First-principles data

Calculations on Rh$_2$Zr$_2$AsP (P$\bar{4}$m2) with PET-MAD-S 1.6 (machine-learned potential) yield a ZrRhAs–ZrRhP mixing energy (F$\bar{4}$3m endmembers as reference) of 4.728 meV per atom.